Q: What does one-shot HSE06 on r2SCAN+rVV10 orbitals and geometries give for an unsupported 8-cation-layer (101) slab cleaved from ferroelectric o-ZrO2 (Pca21) (polar axis c, with 1 × (O²⁻ added on the positive face and O²⁻ taken off on the negative face) per 37 Å² cell) (remark: not checked against measurements; includes the effect of the field from its faces' net charge; the bare film is only metastable)?
A: The surface charge-pair formation energy E_f with respect to the clean film (per pair, negative when favoured) is -0.361 eV.

Q: What does HSE06 on r2SCAN+rVV10 geometries give for an unsupported 8-cation-layer (101) slab cleaved from ferroelectric o-Hf0.5Zr0.5O2 (Pca21) (polar axis c, Hf and Zr in alternate planes, with 1 × (O added as a peroxide) on each face per 37 Å² cell) (remark: not checked against measurements; includes the effect of the field from its faces' net charge; the bare film is only metastable; it may have no barrier to the lower form; only metastable)?
A: The reaction energy per O added to the bare film as a peroxide from O2 (negative if favourable) is -0.185 eV.